Computed values

Formula, Symmetry, System, Theory, Volume [Å³ per atom]
InGa5NPAs4, Pmm2, -, r2SCAN, 21
KLiZnSe2, I-4m2, -, r2SCAN, 23
MgCdHgZnS4, Pm, -, PET-MAD-S 1.6 (machine-learned potential), 23
NiGa2S4 (nickel thiogallate), C2/m, -4.5% uniaxial strain along [010], r2SCAN+rVV10, 19
Bi2O2Te, I4/mmm, -1.6% biaxial strain in the (001) plane, MACE-MPA-0 (machine-learned potential), 20
MoGeO2, R-3m, -1% uniaxial strain along [11-20], r2SCAN, 12
Ag2InSnSb2, R3m, -0.75% uniaxial strain along [0001], PBEsol, 25
ordered In0.25Ga0.75N, P-4m2, -, LDA, 12
Mg3NCl2I, Pm, -, rVV10, 24
InAl2P2Sb, P3m1, +3.6% biaxial strain in the (0001) plane, PBEsol, 26
RbPtO6Cl, P312, +0.5% uniaxial strain along [0001], r2SCAN+rVV10, 14
Mn2SnNi9, P-3m1, -, MACE-MPA-0 (machine-learned potential), 12